Relaxed structures from a DFT study of interstitial O near the interface of amorphous HfO2 on amorphous In2O3

They can include metastable forms and reference structures, such as a clean host or a free molecule. Learned potentials proposed many of the starting structures, and made any amorphous part.

A periodic cell (Hf40In52O159, charge +1, net moment 1 μB), relaxed in HSE06:
251
Lattice="11 0 0 0 11 0 0 0 26.2338" pbc="T T T"
O 10.852 9.571 0.034
Hf 7.613 8.199 0.15
O 5.841 9.495 0.194
In 1.903 5.583 0.302
O 9.468 7.267 0.318
O 0.027 4.604 0.421
Hf 5.552 5.515 0.358
In 9.921 0.391 0.545
O 1.109 0.87 0.578
O 3.891 6.514 0.571
O 7.773 0.914 0.707
O 2.735 3.68 0.969
O 2.86 9.684 1.111
In 5.767 0.345 1.352
In 0.804 2.974 1.485
O 3.81 1.287 1.589
In 4.429 8.34 1.558
O 6.438 7.187 1.651
O 8.412 9.371 1.71
O 9.94 2.05 1.879
In 10.324 8.502 1.903
In 7.952 2.853 2.03
O 5.578 4.572 2.121
O 1.823 7.006 2.155
In 2.134 0.152 2.436
O 1.388 8.198 2.419
O 6.145 1.953 2.653
In 4.237 3.007 2.728
O 8.309 4.733 2.931
O 1.08 4.806 2.984
O 5.438 9.991 3.033
O 0.042 10.332 3.092
O 1.419 1.954 3.28
In 7.284 9.123 3.385
In 6.566 5.847 3.454
O 4.275 7.441 3.515
In 10.174 5.299 3.61
O 10.097 7.433 3.724
In 10.289 1.358 3.883
In 2.557 6.257 4.023
O 8.265 1.997 4.101
O 3.544 4.368 4.237
O 7.238 7.469 4.486
O 2.593 10.518 4.496
In 6.368 0.98 4.604
O 4.409 1.927 4.68
O 10.439 3.359 4.696
In 1.552 3.533 4.71
In 4.124 9 4.926
O 7.769 10.41 4.927
In 0.734 9.521 4.974
O 2.201 7.978 5.336
O 6.466 4.934 5.422
In 8.378 3.513 5.575
O 10.653 0.449 5.708
O 9.325 5.434 5.662
O 1.363 5.486 5.671
In 8.984 7.445 5.658
In 4.851 3.651 5.864
In 3.195 0.814 6.144
O 5.026 10.589 6.135
O 6.734 2.337 6.274
O 10.323 8.872 6.414
O 1.829 2.469 6.451
In 8.959 10.515 6.631
O 4.599 7.854 6.694
In 10.797 4.928 7.103
In 2.657 6.706 7.105
O 4.216 5.154 7.239
In 6.039 6.289 7.161
O 7.594 7.797 7.175
O 9.659 3.095 7.422
In 0.322 1.519 7.54
O 4.215 2.296 7.472
O 1.876 10.856 7.628
In 6.003 1.332 7.918
In 5.703 9.292 7.9
O 7.382 10.713 8.03
O 1.615 5.011 8.21
O 10.097 6.457 8.325
O 10.095 0.054 8.382
In 2.979 3.561 8.572
O 7.29 5.104 8.61
O 1.671 7.684 8.614
In 0.37 9.264 8.606
O 4.701 10.914 8.997
In 8.276 7.146 9.094
O 5.967 7.619 9.12
In 8.695 3.458 9.346
O 1.512 2.129 9.366
In 2.665 0.312 9.604
O 6.622 2.341 9.625
O 9.569 8.835 9.702
In 0.704 6.05 9.762
O 10.465 4.319 9.912
In 8.621 10.765 9.995
O 4.059 4.169 10.186
In 6.043 4.454 10.191
O 1.364 9.961 10.447
O 9.321 1.778 10.614
O 6.703 9.976 10.781
In 5.602 0.75 10.871
In 0.36 2.896 11.082
O 7.936 7.273 11.182
In 5.699 7.969 11.173
O 3.635 1.087 11.312
O 7.841 4.233 11.293
O 3.583 7.421 11.27
O 1.655 4.754 11.518
O 0.46 7.158 11.471
O 5.744 5.869 11.732
In 9.686 8.26 11.824
In 3.654 5.41 11.948
In 2.002 8.587 11.867
O 9.038 10.274 12.066
In 8.274 2.558 12.413
O 6.746 1.145 12.496
O 0.996 1.625 12.722
In 7.689 5.831 12.735
O 10.233 3.686 12.835
In 3.086 2.182 12.992
In 0.232 5.512 12.977
O 4.402 3.709 13.113
O 5.818 8.706 13.163
In 10.507 0.018 13.3
O 0.191 9.071 13.292
In 7.216 10.24 13.25
O 9.502 6.782 13.399
O 3.103 9.108 13.54
O 9.283 1.58 13.993
O 7.185 3.488 14.13
O 1.541 4.025 14.242
O 3.986 6.106 14.158
O 3.658 1.024 14.59
Hf 0.124 2.686 14.585
O 6.741 6.018 14.561
O 0.79 6.506 14.733
Hf 4.505 8.123 14.702
O 8.721 9.297 14.685
Hf 5.389 4.351 14.784
In 2.247 10.457 14.826
O 6.901 0.382 15.145
O 0.516 0.581 15.106
Hf 10.444 8.064 15.118
Hf 2.425 5.549 15.513
Hf 7.937 2.242 15.589
O 9.672 3.665 15.623
O 1.19 8.884 15.725
O 6.151 8.431 15.819
O 3.586 3.897 15.917
O 3.858 9.79 16.071
Hf 4.93 0.652 16.185
O 5.9 2.639 16.238
O 9.236 6.563 16.263
O 3.328 7.235 16.31
Hf 7.151 6.865 16.417
Hf 8.088 10.114 16.48
O 9.143 0.87 16.571
O 0.89 2.482 16.584
O 5.705 5.386 16.678
O 10.047 9.416 16.899
Hf 9.394 4.768 17.263
Hf 0.09 0.796 17.374
O 8.032 3.271 17.443
O 1.74 5.101 17.363
Hf 2.268 8.568 17.375
O 6.248 10.742 17.463
O 3.665 1.209 17.611
Hf 2.57 3.166 17.623
O 7.829 8.403 17.743
O 1.523 10.457 17.873
Hf 6.237 4.021 17.976
O 0.656 7.531 18.135
O 7.645 5.646 18.226
O 4.396 3.484 18.542
O 10.606 4.486 18.77
Hf 9.905 8.647 18.797
O 8.474 10.406 18.806
O 1.504 1.717 18.929
O 10.092 1.571 19.021
Hf 6.567 9.698 19.104
O 3.183 9.086 19.179
Hf 2.925 0.195 19.351
Hf 1.198 5.866 19.35
O 5.837 7.866 19.369
O 2.127 3.934 19.623
O 3.13 6.321 19.568
O 9.044 7.224 19.905
O 4.969 10.751 19.898
Hf 0.24 2.957 20.094
O 6.14 4.488 20.067
Hf 7.148 6.422 20.196
O 10.488 9.916 20.241
Hf 8.944 0.615 20.408
Hf 4.087 3.695 20.504
Hf 4.02 7.717 20.488
O 7.209 1.817 20.593
O 0.487 7.447 20.656
O 3.674 1.731 20.768
O 7.187 10.254 21.045
O 0.277 4.935 21.17
O 1.925 10.776 21.195
O 9.596 2.496 21.311
O 8.427 5.162 21.293
Hf 5.63 0.797 21.513
O 5.475 6.681 21.486
Hf 0.828 9.133 21.723
Hf 7.437 3.518 21.811
Hf 9.899 6.561 21.842
O 1.097 2.5 21.968
O 3.198 4.734 21.978
O 7.806 7.592 22.019
O 2.771 8.115 22.023
O 5.372 2.88 22.133
O 9.328 0.133 22.354
O 10.008 8.534 22.653
O 4.262 10.964 22.717
Hf 2.477 1.086 22.796
Hf 8.047 9.571 22.866
Hf 1.318 4.462 22.962
Hf 10.248 1.805 23.229
O 6.452 4.807 23.192
O 0.683 6.48 23.188
Hf 6.43 6.829 23.351
O 6.786 0.338 23.505
O 8.218 2.801 23.483
Hf 4.447 4.399 23.602
O 6.161 8.856 23.628
O 0.82 0.615 23.78
O 3.017 2.827 23.811
O 1.131 9.046 23.839
O 4.516 6.455 23.924
O 10.786 3.659 23.992
O 9.284 6.283 23.96
Hf 2.602 7.354 23.96
O 2.495 5.237 24.483
Hf 5.023 10.328 24.512
Hf 10.457 7.899 24.711
O 8.579 9.036 24.787
O 3.137 0.439 24.868
O 3.508 8.945 24.858
O 9.376 1.167 24.965
Hf 7.446 1.787 25.066
In 9.443 4.693 25.308
O 6.834 6.583 25.408
O 4.964 3.928 25.513
O 5.497 1.151 25.576
O 1.281 7.392 25.645
Hf 1.808 10.083 25.569
In 3.562 2.239 25.868
O 7.878 3.593 26.169

A periodic cell (Hf40In52O159, charge +1, net moment 1 μB), relaxed in HSE06:
251
Lattice="11 0 0 0 11 0 0 0 26.2338" pbc="T T T"
O 10.864 9.449 0.028
O 4.062 6.962 0.216
Hf 7.676 8.111 0.199
O 5.875 9.496 0.208
O 9.486 7.184 0.342
Hf 5.566 5.47 0.407
O 10.806 4.427 0.471
In 1.621 5.5 0.522
In 9.748 0.151 0.604
O 1.01 0.736 0.568
O 7.706 0.836 0.676
O 2.555 3.525 0.939
O 3.663 5.901 1.129
O 2.748 9.613 1.175
In 5.755 0.36 1.35
In 0.655 2.706 1.261
O 3.799 1.259 1.61
In 4.488 8.508 1.626
O 6.452 7.159 1.677
O 8.586 9.358 1.689
O 9.815 1.871 1.91
In 10.584 8.374 1.925
In 7.908 2.907 2.052
O 5.708 4.482 2.15
O 1.414 7.267 2.105
In 2.102 0.143 2.459
O 6.159 1.914 2.684
In 4.225 3.021 2.704
O 1.071 5.111 2.818
O 8.309 4.792 2.915
O 5.515 9.992 3.036
O 0.203 10.158 3.071
O 1.328 2.007 3.212
In 7.43 9.204 3.363
In 6.588 5.906 3.465
O 4.217 7.546 3.486
In 10.146 5.381 3.59
In 2.44 6.467 3.836
O 10.033 7.48 3.773
In 10.266 1.513 3.933
O 3.501 4.483 4.126
O 8.253 2.151 4.178
O 7.202 7.572 4.492
O 2.632 10.598 4.519
In 6.359 1.046 4.645
O 10.504 3.518 4.639
In 1.597 3.634 4.606
O 4.377 2.036 4.665
In 4.163 9.081 4.934
O 7.83 10.518 4.897
In 0.752 9.604 5.033
O 2.201 8.071 5.314
O 6.426 5.024 5.43
In 8.293 3.633 5.635
O 1.345 5.575 5.579
O 10.654 0.5 5.67
O 9.265 5.493 5.667
In 8.96 7.511 5.675
In 4.786 3.755 5.829
In 3.189 0.902 6.138
O 5.067 10.709 6.115
O 6.67 2.432 6.295
O 1.788 2.536 6.364
O 10.316 8.935 6.448
In 8.957 10.579 6.642
O 4.601 7.96 6.697
In 10.807 4.968 7.011
In 2.624 6.76 7.027
O 4.182 5.239 7.214
In 6.006 6.367 7.188
O 7.582 7.868 7.192
O 9.653 3.15 7.399
In 0.332 1.585 7.524
O 4.174 2.376 7.463
O 1.868 10.923 7.611
In 5.964 1.403 7.926
In 5.718 9.357 7.931
O 7.374 10.79 8.027
O 1.589 5.042 8.154
O 10.078 6.455 8.293
O 10.099 0.121 8.373
In 2.965 3.629 8.587
O 7.286 5.135 8.607
O 1.649 7.714 8.563
In 0.367 9.312 8.594
O 4.682 10.972 8.987
In 8.282 7.173 9.086
O 5.949 7.644 9.114
In 8.711 3.507 9.349
O 1.506 2.179 9.354
In 2.654 0.363 9.607
O 6.603 2.377 9.643
In 0.686 6.08 9.716
O 9.569 8.874 9.686
O 10.466 4.355 9.958
In 8.612 10.804 9.995
O 4.063 4.236 10.175
In 6.052 4.479 10.2
O 1.376 9.981 10.431
O 9.313 1.811 10.61
O 6.679 10 10.734
In 5.588 0.782 10.888
In 0.361 2.908 11.099
O 7.943 7.301 11.169
In 5.692 7.995 11.168
O 3.621 1.138 11.323
O 7.846 4.255 11.309
O 3.583 7.438 11.266
O 0.465 7.169 11.441
O 1.669 4.757 11.527
O 5.75 5.899 11.733
In 9.698 8.277 11.81
In 2.004 8.603 11.859
In 3.661 5.429 11.962
O 9.032 10.282 12.062
In 8.28 2.573 12.428
O 6.765 1.141 12.496
O 0.981 1.614 12.723
In 7.69 5.867 12.729
O 10.24 3.69 12.86
In 3.063 2.216 13.037
In 0.237 5.518 12.955
O 4.429 3.71 13.108
O 5.829 8.714 13.162
In 10.501 0.005 13.319
O 0.204 9.066 13.283
In 7.224 10.245 13.27
O 9.513 6.796 13.387
O 3.11 9.101 13.54
O 9.287 1.574 14.004
O 7.191 3.455 14.155
O 1.586 3.969 14.235
O 3.988 6.1 14.158
O 3.662 1.016 14.603
Hf 0.131 2.672 14.598
O 6.751 5.995 14.562
O 0.792 6.464 14.733
Hf 4.51 8.115 14.707
O 8.746 9.299 14.685
Hf 5.407 4.328 14.792
In 2.254 10.442 14.835
O 0.523 0.566 15.117
Hf 10.45 8.042 15.123
O 6.913 0.361 15.16
Hf 2.438 5.522 15.519
Hf 7.949 2.217 15.611
O 9.683 3.644 15.646
O 1.198 8.855 15.726
O 6.169 8.41 15.81
O 3.602 3.877 15.927
O 3.87 9.769 16.072
Hf 4.937 0.631 16.2
O 5.911 2.612 16.259
O 9.24 6.538 16.265
O 3.336 7.213 16.313
Hf 7.158 6.84 16.427
Hf 8.099 10.085 16.496
O 9.158 0.84 16.588
O 0.9 2.462 16.599
O 5.716 5.361 16.684
O 10.048 9.363 16.909
Hf 9.402 4.747 17.285
Hf 0.104 0.782 17.397
O 1.755 5.075 17.372
Hf 2.27 8.537 17.389
O 8.044 3.245 17.464
O 6.259 10.715 17.476
O 3.671 1.178 17.627
Hf 2.58 3.14 17.64
O 7.824 8.374 17.754
O 1.527 10.426 17.882
Hf 6.245 3.994 17.987
O 7.65 5.621 18.235
O 0.668 7.498 18.151
O 4.405 3.455 18.556
O 10.617 4.453 18.786
Hf 9.917 8.615 18.82
O 8.49 10.369 18.823
O 1.51 1.684 18.945
O 10.1 1.538 19.049
Hf 6.576 9.665 19.118
O 3.188 9.048 19.194
Hf 2.931 0.156 19.37
Hf 1.212 5.828 19.371
O 5.84 7.84 19.392
O 2.138 3.898 19.636
O 3.14 6.287 19.592
O 9.052 7.188 19.915
O 4.978 10.72 19.911
Hf 0.248 2.922 20.127
O 6.154 4.445 20.08
Hf 7.149 6.387 20.21
O 10.499 9.875 20.272
Hf 8.963 0.568 20.437
Hf 4.101 3.66 20.522
Hf 4.021 7.681 20.527
O 7.231 1.778 20.625
O 0.497 7.403 20.672
O 3.68 1.694 20.785
O 7.2 10.216 21.061
O 0.287 4.886 21.191
O 1.942 10.72 21.214
O 8.434 5.114 21.293
O 9.61 2.443 21.354
Hf 5.642 0.762 21.527
O 5.486 6.633 21.49
Hf 7.454 3.479 21.84
Hf 9.908 6.508 21.847
Hf 0.849 9.072 21.764
O 1.107 2.444 21.989
O 3.203 4.69 21.991
O 7.806 7.547 22.028
O 5.389 2.841 22.147
O 2.769 8.057 22.066
O 9.331 0.084 22.39
O 10.012 8.477 22.67
O 4.275 10.938 22.737
Hf 2.491 1.045 22.803
Hf 8.053 9.517 22.882
Hf 1.339 4.42 23.008
O 6.459 4.767 23.214
O 0.679 6.421 23.205
Hf 10.268 1.737 23.272
Hf 6.434 6.793 23.371
O 6.803 0.308 23.52
O 8.261 2.816 23.544
Hf 4.444 4.373 23.622
O 6.154 8.826 23.622
O 0.836 0.53 23.789
O 3.023 2.792 23.805
O 9.261 6.208 23.945
O 4.513 6.417 23.882
O 1.121 8.957 23.888
O 10.821 3.585 24.033
Hf 2.601 7.276 24.046
O 2.495 5.183 24.542
Hf 5.018 10.287 24.532
Hf 10.457 7.809 24.728
O 8.572 8.966 24.809
O 3.128 0.422 24.896
O 3.489 8.946 24.865
O 9.389 1.116 25.023
Hf 7.438 1.722 25.068
In 9.335 4.575 25.228
O 6.845 6.537 25.424
O 4.941 3.925 25.549
O 5.471 1.147 25.561
Hf 1.784 10.065 25.567
O 1.24 7.233 25.662
In 3.557 2.231 25.86
O 7.777 3.549 26.195

A periodic cell (Hf40In52O159), relaxed in HSE06:
251
Lattice="11 0 0 0 11 0 0 0 26.2338" pbc="T T T"
Hf 5.712 5.373 0.34
O 3.971 6.349 0.319
Hf 7.813 8.008 0.294
In 1.885 5.515 0.371
O 10.61 4.497 0.474
O 9.645 7.085 0.532
O 0.864 0.853 0.571
In 9.669 0.179 0.697
O 7.547 0.921 0.792
O 2.463 3.605 0.957
O 5.475 9.417 1.033
O 2.406 9.677 1.139
In 3.696 8.087 1.354
In 0.516 2.837 1.517
O 6.747 6.844 1.502
In 5.531 0.473 1.551
O 3.575 1.336 1.648
O 8.602 9.447 1.618
In 0.045 8.419 1.794
O 1.77 7.077 1.924
In 7.786 2.832 2.014
O 9.72 1.828 2.061
O 5.312 4.745 2.181
In 9.839 5.578 2.219
In 1.968 0.219 2.505
O 5.875 2.21 2.593
In 3.964 3.219 2.743
O 0.583 4.617 2.9
O 8.146 4.721 2.982
O 0.289 10.024 3.128
O 4.482 7.681 3.248
O 1.101 1.899 3.376
In 6.132 6.296 3.417
In 7.547 9.538 3.385
O 10.424 7.205 3.474
O 5.685 10.466 3.522
In 1.657 6.329 3.828
O 7.978 2.152 4.039
In 9.913 1.339 4.205
O 3.067 4.586 4.17
O 7.512 7.697 4.167
In 6.165 1.262 4.648
O 2.754 10.614 4.572
O 4.191 2.224 4.666
In 1.212 3.538 4.701
In 4.224 9.095 4.72
O 8.352 10.702 4.843
In 8.037 3.976 5.089
In 0.906 9.658 5.133
O 10.166 3.239 5.212
O 2.271 7.94 5.155
O 6.122 5.348 5.26
In 9.18 7.423 5.359
O 0.92 5.571 5.641
O 10.786 0.367 5.806
In 4.583 3.967 5.809
O 8.879 5.564 6.027
In 3.22 1.015 6.221
O 6.561 2.824 6.161
O 5.236 0.18 6.312
O 10.529 8.702 6.353
O 1.749 2.538 6.458
O 4.931 8.331 6.473
In 8.974 10.205 6.776
In 2.314 6.614 6.877
In 10.502 4.696 6.953
O 7.921 8.254 7.05
O 4.038 5.519 7.119
In 5.9 6.58 7.102
O 4.17 2.594 7.496
In 0.299 1.521 7.588
O 1.958 10.891 7.669
In 6.068 1.671 7.826
O 9.828 2.996 7.938
In 5.776 9.66 7.878
O 1.406 4.93 8.117
O 7.464 10.992 8.117
O 10.145 10.979 8.44
O 7.027 5.448 8.474
O 1.523 7.638 8.451
In 0.509 9.38 8.644
In 2.842 3.614 8.688
O 9.739 5.852 8.683
O 4.732 0.149 9.027
In 8.206 7.283 8.958
O 6.02 7.935 9.005
O 1.506 2.089 9.446
In 9.104 3.844 9.63
In 0.598 6.111 9.595
In 2.752 0.366 9.687
O 6.543 2.486 9.656
O 9.685 8.765 9.664
In 8.651 10.854 10.044
O 4.062 4.429 10.068
In 6.086 4.527 10.06
O 1.519 9.909 10.447
O 10.825 4.443 10.644
O 9.421 1.823 10.732
In 5.587 0.983 10.867
O 6.662 10.116 10.854
O 7.934 7.369 11.121
In 5.729 8.044 11.111
In 0.455 2.551 11.269
O 7.917 4.298 11.287
O 3.659 7.411 11.281
O 3.618 1.232 11.404
O 0.644 7.014 11.421
O 5.819 5.915 11.648
In 9.782 8.199 11.715
In 2.066 8.536 11.902
O 2.056 4.162 11.983
In 3.787 5.386 11.973
O 9.023 10.189 12.101
O 6.778 1.268 12.493
In 8.361 2.601 12.496
In 0.318 5.265 12.725
In 7.683 5.933 12.678
O 0.988 1.371 12.934
O 10.293 3.509 13.039
In 3.019 2.402 13.101
O 4.641 3.679 13.136
In 7.114 10.319 13.123
O 5.866 8.667 13.176
O 0.239 8.928 13.19
O 9.592 6.683 13.268
O 3.135 9.061 13.586
In 10.32 10.745 13.638
O 9.242 1.458 14.089
O 7.296 3.484 14.206
O 4.065 6.051 14.174
O 1.661 3.728 14.486
O 0.928 6.287 14.486
O 3.661 1.034 14.623
O 6.825 6.014 14.553
Hf 0.15 2.503 14.712
Hf 4.553 8.071 14.723
Hf 5.501 4.312 14.801
O 9.006 9.234 14.835
In 2.256 10.451 14.805
Hf 10.544 7.735 14.925
O 6.932 0.268 15.137
O 0.489 0.422 15.284
Hf 2.499 5.424 15.493
Hf 7.955 2.177 15.642
O 9.698 3.543 15.722
O 1.114 8.738 15.684
O 6.191 8.363 15.862
O 3.701 3.856 15.987
O 3.856 9.732 16.062
Hf 4.947 0.599 16.173
O 9.335 6.457 16.216
O 5.937 2.564 16.265
O 3.34 7.168 16.296
Hf 7.233 6.823 16.423
Hf 8.186 10.076 16.548
O 9.123 0.867 16.665
O 0.889 2.357 16.72
O 5.781 5.369 16.692
O 10.182 9.7 17.243
Hf 9.416 4.676 17.303
O 1.755 5.028 17.348
Hf 2.267 8.51 17.322
Hf 0.071 0.637 17.508
O 8.031 3.214 17.521
O 6.269 10.654 17.46
O 3.703 1.157 17.639
Hf 2.586 3.063 17.619
O 7.998 8.344 17.727
O 1.663 10.403 17.841
Hf 6.244 3.979 17.992
O 0.681 7.448 18.123
O 7.686 5.607 18.246
O 4.415 3.419 18.572
O 10.623 4.414 18.813
Hf 9.99 8.575 18.877
O 8.403 10.376 18.925
O 1.494 1.576 19.044
O 10.059 1.513 19.132
Hf 6.55 9.655 19.128
O 3.201 8.97 19.175
Hf 1.235 5.769 19.318
Hf 2.947 0.107 19.353
O 5.876 7.793 19.352
O 2.122 3.828 19.613
O 3.172 6.176 19.612
O 4.977 10.705 19.917
O 9.047 7.15 19.954
Hf 0.235 2.871 20.141
O 6.168 4.407 20.094
Hf 7.159 6.348 20.209
O 10.513 9.873 20.307
Hf 8.914 0.552 20.495
Hf 4.091 3.642 20.515
Hf 4.037 7.623 20.485
O 0.496 7.385 20.599
O 7.205 1.769 20.672
O 3.676 1.677 20.813
O 7.151 10.202 21.121
O 0.291 4.857 21.198
O 1.947 10.683 21.225
O 8.44 5.073 21.309
O 9.569 2.433 21.445
O 5.49 6.599 21.462
Hf 5.62 0.746 21.55
Hf 0.869 9.029 21.724
Hf 9.92 6.471 21.807
Hf 7.439 3.467 21.874
O 1.077 2.411 21.995
O 3.179 4.657 21.99
O 7.813 7.511 22.049
O 2.808 8.043 22.041
O 5.367 2.83 22.185
O 9.289 0.053 22.452
O 10.034 8.443 22.631
O 4.227 10.9 22.718
Hf 2.46 1.037 22.774
Hf 8.037 9.46 22.895
Hf 1.327 4.377 22.988
O 0.741 6.449 23.147
O 6.436 4.776 23.204
Hf 10.199 1.704 23.341
Hf 6.395 6.82 23.369
O 6.094 8.859 23.496
O 6.73 0.365 23.565
Hf 4.433 4.346 23.614
O 8.224 2.87 23.66
O 0.791 0.531 23.829
O 2.959 2.787 23.802
O 1.142 8.973 23.838
O 9.37 6.144 23.916
O 4.486 6.41 23.859
Hf 2.613 7.284 23.997
O 10.838 3.532 24.069
O 2.478 5.168 24.506
Hf 4.941 10.277 24.507
Hf 10.497 7.76 24.642
O 3.084 0.434 24.84
O 8.591 8.763 24.76
O 3.448 8.909 25.021
O 9.244 1.076 25.083
Hf 7.297 1.69 25.133
In 9.214 4.463 25.095
O 6.941 6.493 25.32
O 4.914 3.789 25.508
Hf 1.637 10.192 25.487
O 1.237 7.228 25.613
O 5.363 1.004 25.67
In 3.455 2.227 25.88
O 6.144 9.275 26.007
O 7.602 3.641 26.226
O 10.79 9.459 26.169

A periodic cell (Hf40In52O159), relaxed in HSE06:
251
Lattice="11 0 0 0 11 0 0 0 26.2338" pbc="T T T"
Hf 5.589 5.498 0.319
O 3.859 6.429 0.289
Hf 7.834 8.006 0.298
In 1.803 5.518 0.358
O 10.66 4.526 0.467
O 0.85 0.857 0.585
O 9.623 7.067 0.588
In 9.686 0.194 0.701
O 5.121 9.641 0.666
O 7.561 0.911 0.799
O 2.468 3.629 0.963
O 2.36 9.676 1.141
In 3.643 8.106 1.415
In 5.545 0.537 1.525
In 0.528 2.843 1.516
O 6.565 7.052 1.489
O 8.655 9.443 1.639
O 3.574 1.36 1.651
In 0.012 8.45 1.81
O 1.722 7.088 1.932
In 7.795 2.867 1.983
O 9.724 1.862 2.056
O 5.274 4.83 2.157
In 9.852 5.591 2.24
In 1.963 0.237 2.494
O 5.875 2.282 2.566
In 3.961 3.259 2.727
O 0.582 4.627 2.911
O 8.11 4.783 2.947
O 0.276 10.053 3.144
O 4.464 7.73 3.276
O 1.099 1.913 3.384
In 6.13 6.337 3.411
In 7.592 9.561 3.392
O 5.726 10.484 3.433
O 10.424 7.223 3.508
In 1.638 6.358 3.843
O 7.98 2.196 4.008
In 9.914 1.376 4.199
O 3.066 4.606 4.175
O 7.524 7.717 4.167
In 6.179 1.27 4.619
O 4.2 2.233 4.644
O 2.752 10.631 4.558
In 1.215 3.554 4.704
In 4.236 9.143 4.75
O 8.306 10.762 4.864
In 8.021 4.004 5.071
In 0.907 9.68 5.142
O 10.16 3.271 5.203
O 6.117 5.358 5.245
O 2.267 7.961 5.174
In 9.183 7.434 5.376
O 0.915 5.584 5.65
O 10.768 0.387 5.803
In 4.583 3.97 5.793
O 8.865 5.575 6.034
O 6.561 2.822 6.145
In 3.222 1.027 6.203
O 5.225 0.146 6.253
O 10.528 8.725 6.365
O 1.749 2.545 6.454
O 4.933 8.32 6.479
In 8.975 10.23 6.775
In 2.317 6.619 6.881
In 10.492 4.699 6.953
O 4.035 5.509 7.119
In 5.893 6.569 7.108
O 7.924 8.275 7.054
O 4.175 2.588 7.479
In 0.304 1.523 7.59
O 1.955 10.89 7.647
In 6.071 1.669 7.809
O 9.828 2.994 7.933
In 5.792 9.653 7.87
O 7.459 0.003 8.108
O 1.406 4.926 8.115
O 10.145 10.983 8.444
O 7.029 5.444 8.47
O 1.521 7.635 8.456
In 0.502 9.375 8.637
In 2.848 3.613 8.675
O 9.739 5.852 8.684
O 4.738 0.153 8.997
In 8.207 7.283 8.957
O 6.023 7.928 9.003
O 1.514 2.085 9.438
O 6.549 2.484 9.641
In 9.106 3.832 9.631
In 0.601 6.102 9.595
In 2.758 0.359 9.669
O 9.683 8.767 9.666
In 8.654 10.85 10.048
O 4.066 4.419 10.062
In 6.09 4.521 10.058
O 1.527 9.904 10.434
O 10.828 4.434 10.64
O 9.426 1.817 10.731
O 6.664 10.113 10.838
In 5.593 0.98 10.85
O 7.936 7.362 11.12
In 5.73 8.036 11.108
In 0.463 2.544 11.267
O 7.919 4.29 11.285
O 3.66 7.402 11.273
O 3.626 1.221 11.389
O 0.645 7.008 11.42
O 5.822 5.907 11.645
In 9.784 8.192 11.717
In 2.068 8.531 11.894
O 2.06 4.155 11.978
In 3.79 5.377 11.97
O 9.019 10.181 12.105
O 6.78 1.263 12.481
In 8.366 2.595 12.496
In 0.323 5.257 12.725
In 7.686 5.926 12.677
O 1.002 1.368 12.931
O 10.297 3.501 13.037
In 3.026 2.388 13.094
O 4.645 3.668 13.13
In 7.108 10.317 13.119
O 5.867 8.662 13.168
O 0.242 8.921 13.186
O 9.596 6.675 13.267
O 3.138 9.051 13.578
In 10.31 10.726 13.652
O 9.247 1.45 14.086
O 7.301 3.471 14.205
O 4.068 6.04 14.169
O 1.666 3.721 14.482
O 6.829 6.002 14.55
O 0.933 6.277 14.486
O 3.667 1.023 14.618
Hf 0.158 2.493 14.709
Hf 4.554 8.06 14.72
Hf 5.505 4.299 14.798
O 9.012 9.221 14.836
In 2.26 10.441 14.797
Hf 10.55 7.722 14.927
O 6.936 0.256 15.134
O 0.493 0.411 15.279
Hf 2.504 5.411 15.491
Hf 7.961 2.166 15.642
O 9.704 3.53 15.723
O 1.12 8.73 15.679
O 6.195 8.351 15.855
O 3.708 3.843 15.984
O 3.86 9.721 16.056
Hf 4.951 0.589 16.172
O 9.337 6.445 16.214
O 5.943 2.552 16.262
O 3.345 7.158 16.29
Hf 7.236 6.812 16.422
Hf 8.189 10.063 16.55
O 9.129 0.853 16.659
O 0.9 2.342 16.715
O 5.785 5.357 16.688
O 10.187 9.686 17.24
Hf 9.418 4.665 17.302
O 1.765 5.014 17.346
Hf 2.272 8.5 17.318
Hf 0.078 0.624 17.505
O 8.034 3.201 17.521
O 6.268 10.642 17.461
O 3.711 1.143 17.641
Hf 2.594 3.05 17.619
O 7.998 8.332 17.723
O 1.67 10.392 17.838
Hf 6.248 3.969 17.991
O 0.686 7.433 18.109
O 7.688 5.596 18.245
O 4.422 3.404 18.573
O 10.632 4.4 18.804
Hf 10.001 8.561 18.875
O 8.405 10.366 18.919
O 1.504 1.564 19.044
O 10.066 1.505 19.119
Hf 6.553 9.642 19.128
O 3.202 8.959 19.172
Hf 1.242 5.758 19.312
Hf 2.953 0.092 19.358
O 5.877 7.78 19.354
O 2.134 3.817 19.612
O 3.175 6.171 19.604
O 9.04 7.147 19.95
O 4.977 10.678 19.938
Hf 0.245 2.859 20.137
O 6.17 4.397 20.093
Hf 7.156 6.34 20.214
O 10.529 9.874 20.289
Hf 8.922 0.544 20.486
Hf 4.099 3.624 20.516
Hf 4.039 7.613 20.486
O 0.486 7.382 20.579
O 7.209 1.753 20.677
O 3.689 1.661 20.819
O 7.158 10.19 21.113
O 0.299 4.85 21.183
O 1.967 10.672 21.235
O 8.447 5.064 21.303
O 9.587 2.421 21.428
O 5.486 6.586 21.473
Hf 5.629 0.724 21.568
Hf 0.869 9.024 21.712
Hf 9.918 6.467 21.797
Hf 7.445 3.456 21.868
O 1.092 2.402 21.994
O 3.193 4.654 21.989
O 7.806 7.506 22.045
O 2.798 8.021 22.031
O 5.379 2.819 22.189
O 9.301 0.043 22.439
O 10.021 8.44 22.614
Hf 2.482 1.032 22.789
O 4.249 10.922 22.775
Hf 8.008 9.474 22.898
Hf 1.334 4.374 22.974
O 0.73 6.441 23.127
O 6.453 4.766 23.207
Hf 10.213 1.692 23.328
Hf 6.407 6.815 23.373
O 6.069 8.84 23.496
O 6.768 0.317 23.564
O 8.244 2.838 23.629
Hf 4.449 4.338 23.611
O 0.811 0.523 23.833
O 2.982 2.783 23.803
O 1.115 8.968 23.814
O 9.36 6.15 23.917
O 4.502 6.393 23.894
Hf 2.606 7.27 23.99
O 10.847 3.526 24.059
O 2.462 5.162 24.5
Hf 10.489 7.78 24.614
Hf 4.945 10.266 24.58
O 8.571 8.761 24.762
O 3.088 0.442 24.893
O 3.403 8.914 24.941
O 9.277 1.048 25.07
Hf 7.338 1.678 25.118
In 9.244 4.464 25.087
O 6.947 6.496 25.345
O 4.894 3.87 25.537
Hf 1.634 10.18 25.465
O 5.389 1.11 25.622
O 1.207 7.234 25.591
In 3.472 2.254 25.882
O 6.245 9.391 26.048
O 7.687 3.582 26.186
O 10.78 9.453 26.156
